N diffusion along the Σ9 (114)[1-10] symmetric tilt grain boundary in bcc Ta by RPBE (remark: the same calculation in r2SCAN missed its lab check) → diffusion barrier of interstitial N along [1-10] 1.81 eV, diffusion barrier of interstitial N along [22-1] 1.81 eV
N diffusion along the coincidence interface of Ir(111) with two sheets of graphene, 13 surface cells on 16 of graphene, rotated 13.9°, with graphene strained by -0.5% and -0.5% by RPBE+D4 (remark: the same calculation in r2SCAN missed its lab check; an idealized interface) → diffusion barrier of interstitial N along [-101] 0.91 eV, diffusion barrier of interstitial N along [1-21] 0.91 eV
N diffusion along the Σ11 (113)[1-10] symmetric tilt grain boundary in fcc Au by PBEsol (remark: the same calculation in r2SCAN missed its lab check) → diffusion barrier of interstitial N along [1-10] 0.74 eV, diffusion barrier of interstitial N along [33-2] 0.86 eV